Calculated properties

Compound & Symmetry & System & Method & Remark & Result \\
\hline
polar orthorhombic (Pca21) Hf0.5Zr0.5O2 with Y on 6.25% of the cation sites and compensating vacancies on 1.56% of the O sites & - & (111) film at -2% biaxial strain, one quasi-random Hf15Zr15Y2O63 cell & r²SCAN & not checked against measurements & lattice constant a 5.225 Å; lattice constant b 5.035 Å; lattice constant c 5.086 Å \\
gaseous Ni(MeCp) & - & name: (methylcyclopentadienyl)nickel & CCSD(T)//ωB97X-D3(BJ) & not checked against measurements & vertical electron affinity 0.73 eV \\
gas-phase reaction MoO2Br2 + cyclo[NHSiH2NHSiH2] → MoO2(NHSiH2NHSiH2Br)Br & - & second reactant: a molecular model of a silazane ring of two Si; surface modeled: silicon nitride & ωB97X-D3(BJ) & a structure keeps a stray imaginary mode & Si-N distance (reacting bond in the second reactant) 1.73 Å; Si-N Mayer bond order (reacting bond in the second reactant) 1.05; Hirshfeld charge on the Si at the reaction site in the second reactant 0.42 e \\
bare Ru(0001) surface & - & surface Ru atom (bonded to 9 Ru, and to C and Ga of the adsorbate; 0.1 Å above the adsorbate-free surface's top heavy atom; one of 3 alike) beside intact adsorbed GaEt3, adsorbed at an areal density of 0.99/nm² & RPBE ΔSCF on r2SCAN+rVV10 geometries & its lab check passed, but had no case like this; at best metastable, as a reacted form is lower & core-level Ru 3d5/2 binding energy (from the Fermi level, calibrated to one measured line) 279.72 eV; core-level Ru 3d5/2 binding-energy shift (relative to the substrate's own line) -0.27 eV \\
gaseous AlH2(NEtMe2) & - & name: (ethyldimethylamine)dihydridoaluminium & binary-encounter-Bethe (BEB) theory on Hartree-Fock orbitals with an ωB97M-V threshold & not checked against measurements & electron-impact ionization rate coefficient (Maxwellian electrons, kT = 2 eV) 2.1e-15 m³/s; electron-impact ionization rate coefficient (Maxwellian electrons, kT = 3 eV) 8.7e-15 m³/s; electron-impact ionization rate coefficient (Maxwellian electrons, kT = 5 eV) 3.5e-14 m³/s; electron-impact ionization rate coefficient (Maxwellian electrons, kT = 10 eV) 1.4e-13 m³/s \\
F-for-O substitution in the TiN(001)/a-ZrO₂/TiN(001) stack & - & site coordinated to 1 Ti and 3 Zr, 2.0 Å from the electrode's surface plane at interface 1, 8.6×10¹³ cm⁻² & LAK & one site in one model; includes another atom's leaving its site & number of Bader electrons that the electrode gains from the defect 0.92; Bader charge of the F atom -0.83 e \\
model native oxide of Cu: Cu₂O(100), bridging OH coverage 5.6 per nm² & - & reaction O-H* + Ru(tmm)(CO)3 → O-Ru(CO)3(tmm·H)* (Ru(tmm)(CO)3 = tricarbonyl(trimethylenemethane)ruthenium), in-plane cell area 1.43 nm² & HSE06-D3(BJ)//r2SCAN+rVV10 & r2SCAN+rVV10 missed its lab check on barriers & activation barrier (from the adsorbed state) 1.12 eV; transition-state energy (relative to the separated reactants) 0.31 eV \\
AlN(0001), with three F for every four top Al atoms & - & band of the Al-F stretch of F bonded to Al (3 modes per cell), 1.0 nm² cell & PBEsol & not checked against measurements; the slab has an unscreened polarization field; rough, from few k-points & infrared intensity (per cell, summed over both in-plane directions) 16 km/mol \\
tetragonal zirconium trialuminide & I4/mmm & stoichiometric, D0_23 structure & PBEsol + transition-state theory with r2SCAN vibrations & the same calculation in r2SCAN missed its lab check on diffusion in compounds; a lower path may exist & Arrhenius activation energy at 300 °C of the net-transport (not tracer) diffusivity of Zr (in the basal plane) 4.31 eV; log10 of the net-transport (not tracer) diffusivity of Zr in cm²/s at 100 °C (in the basal plane) -59.2; log10 of the net-transport (not tracer) diffusivity of Zr in cm²/s at 300 °C (in the basal plane) -38.9; log10 of the net-transport (not tracer) diffusivity of Zr in cm²/s at 400 °C (in the basal plane) -33.3 \\
an adlayer of atomic F on Co/Si-terminated CoSi2(110) & - & 1.21 nm² cell & r2SCAN+rVV10//rev-vdW-DF2 & not checked against measurements; the surface itself rearranges; lies above a mixture of thinner and denser layers in rev-vdW-DF2; may be far too high, as forms that rebuild the surface were set aside & mean formation energy per adsorbate (14.0 per nm², against F2(g)) -3.92 eV \\
polar orthorhombic Pca2₁ HfO₂ with Y on an Hf site paired with a vacant O site at the 180° domain wall on (100) & - & wall conserving the tetragonal pattern and polar-layer registry, q = +1 complex involving a 3-coordinate O site, at (0, 0, 0) and (0.25, -0.25, 0.25) in the paraelectric parent cell, one per 51 Å² of wall & LDA on r2SCAN+rVV10 geometries & not checked against measurements; the defect changes its form as the wall passes; a layer can be half reversed, so the wall's places are only nominal; the wall slides freely from some places; the fixed cell favours places midway through a step; the wall is held partway through a step, so it depends on the defects' spacing; uncorrected for its images' field, which can attract the wall & binding energy to the wall (positive if they attract) 0.478 eV \\
bare Ir(111) & - & N atom (bonded to N, and to Ir of the surface) of intact adsorbed N2O, coverage 0.98 per nm² & PBEsol ΔSCF on r2SCAN+rVV10 geometries & not checked against measurements; at best metastable, as a reacted form is lower & core-level N 1s binding-energy shift (relative to N bonded to N in gaseous N2O, after adding the adsorbate-free surface's work function) -5.22 eV \\
zinc-blende gallium monophosphide & - & hydrogen interstitial, charge 0, spin 1/2, about C3v symmetry, nucleus: Ga with 4 P at 2.37 to 2.63 Å, with the most spin & PBEsol on HSE06 geometries & this charge is never the stable one; the isotropic part lacks core polarization & isotropic ⁶⁹Ga hyperfine coupling a 1244 MHz; axial ⁶⁹Ga hyperfine coupling b (A∥ = a + 2b) 54.9 MHz \\
lone Co ad-atom on Nb(110) & - & - & r2SCAN+rVV10 & this method missed its lab check on barriers; functionals disagree on its spin & hopping diffusion barrier in the easiest direction 0.323 eV \\
diamond cubic Si & Fd-3m & B on Si's site next to N on Si's site, charge -1, spin 1/2, about C3v symmetry, nucleus: B with 3 Si at 2.01 Å, part of the defect and with the most spin & DD-PBE0 on HSE06 geometries & sensitive to the k-mesh & isotropic ¹¹B hyperfine coupling a 32.5 MHz; axial ¹¹B hyperfine coupling b (A∥ = a + 2b) 17.9 MHz; quadrupole coupling eQVzz/h of ¹¹B 2.70 MHz; net spin on the atom (in its Voronoi cell) 0.350 electrons \\
SiC & F-43m & recoiling C atom, bonded to 4 Si, 184-atom cell at 0 K, kicked along [-0.08 -1 -0.75], 33° from pointing at a bonded neighbour, on a line that passes 0.5 Å from the C atom 3.0 Å ahead, one trajectory after a recoil of 29.7 eV & r2SCAN molecular dynamics & - & number of vacant C sites left 0.00; number of vacant Si sites left 0.00; number of atoms left out of place (interstitial, shifted or on another element's site) 1; number of atoms that took a like atom's site 1; final distance of the struck atom from its site 2.9 Å \\
elementary step Mo(HF)N* → MoN* + HF* on the Mo/N termination of β-Mo₂N(001) & - & - & harmonic transition-state theory on optB88-vdW//rev-vdW-DF2 & the same calculation in rev-vdW-DF2 missed its lab check on barriers & log10 of the forward rate constant in s⁻¹ (200 °C) 9.8; log10 of the forward rate constant in s⁻¹ (300 °C) 10.3; log10 of the forward rate constant in s⁻¹ (400 °C) 10.7; log10 of the backward rate constant in s⁻¹ (300 °C, per site at unit coverages) 12.5 \\
Pd(111) with one top-layer Pd atom replaced by Pt & - & - & rev-vdW-DF2 & this method missed its lab check on pure metals & substitution energy (Pt taken from solid Pt, Pd returned to solid Pd) 0.00 eV; segregation energy (from the like site 4.5 Å deep, negative if this site is favored) 0.10 eV \\
amorphous In-Ga-Zn oxide (In:Ga:Zn = 3:1:1) & - & O atom (bonded to 3 In and 1 Ga; 2.86 Å from the defect) at an O vacancy holding one H (charge +1; as H on metal; the missing O was bonded to 3 In; nearest metals In at 2.1 Å, In at 2.1 Å, In at 2.1 Å, Ga at 3.5 Å and In at 3.8 Å) & HSE06 on r2SCAN geometries & such values missed their lab check; a learned potential made the glass & quadrupole coupling C_Q of ¹⁷O -3.07 MHz \\
Bi at the Cu(111)/α-Al₂O₃(0001) coincidence interface with Al-terminated α-Al₂O₃ & - & 0.72 nm² of interface per solute atom, surface cell ratio 13:4, relative rotation 13.9°, residual Al₂O₃ strain -4.2% / -4.2% & PBEsol & the same calculation in r2SCAN missed its lab check; an idealized interface, with no sites tried inside the Al2O3; the cell's two interfaces act on each other across the thin layer; the fracture surfaces are metastable & Rice-Wang change in the work of separation per solute atom (negative if embrittling) (solute on the Cu fracture surface) -1.83 eV \\
product complex of the vapor-phase ligand redistribution CuCl + SiH₂I₂ → CuI + SiH₂ClI & - & singlet state & PW6B95-D3(BJ)//ωB97X-D3(BJ) & not checked against measurements & enthalpy at 298 K relative to the separated reactants -145.5 kJ/mol \\
interstitial H in amorphous In-Ga-Zn oxide (In:Ga:Zn = 1:3:6) & - & Fermi level at the conduction band minimum, against ½H2 & r²SCAN & a learned potential made the glass; the activation energy is too high, to judge by measurements & standard deviation over samples of the lowest formation energy plus long-range migration barrier (charge +1) 0.05 eV \\
the reaction cyclo[CH2CHCHCHCHCHCHCH]* + O* → cyclo[CHCHCHCHCHCHCHCH]* + OH* on Cu(111) & - & - & RPBE//rev-vdW-DF2 & not checked against measurements & reaction energy (each species adsorbed separately) -0.60 eV \\
F on O's site in amorphous Ga-Zn oxide (Ga:Zn = 5:1) & - & at an O site originally bonded to Ga at 1.79 Å, Ga at 1.88 Å, Ga at 1.91 Å & DD-PBE0 & a learned potential made the glass; not checked against measurements; one site in one model & transition level below conduction band (+1/-1) 1.18 eV \\